Crystal  System  Theory  Remark  Interatomic distance from Cl averaged over its first nearest neighbors (1NN) [Å]  Shortest bond length around Cl [Å]  Longest Cl nearest-neighbor bond length [Å]  off-site displacement of the chlorine atom [Å]  Mean radius R_1 of the replaced atom's first coordination shell in the dopant-free host [Å]
Cl-doped β-Ga₂O₃ (C2/m, 1.11% of O sites substituted, 6.3×10²⁰ cm⁻³)  periodic array of neutral dopants, site beside 3 Ga (1 of them tetrahedral), at the undoped r2SCAN lattice, site symmetry m  r2SCAN  not checked against measurements  2.351  2.285  2.384  0.36  1.909